Computed values

NH2/NH-terminated a-Si3N4 (4.3 NH2 nm⁻², 4.3 NH nm⁻²), etch step (*N)2(*NH)SiF + HCl(g) → (*N)(*NH)SiClF + *NH (HCl breaking the Si-N back bond (to *N)), 1.16 nm² slab cell, reaction at the Si with starting bonds of 1.61 Å to F and 1.70, 1.78 and 1.82 Å to N, of which the 1.78 Å one is cleaved; r2SCAN+rVV10 (remark: its edge-sharing tetrahedra may be unusually reactive; one patch of a glass that a learned potential made; one site of one small amorphous model; the surface is metastable, as it has a lower form); r(Si–Cl) (newly formed bond, product): 2.27 Å; r(N–H) (newly formed bond, product): 1.02 Å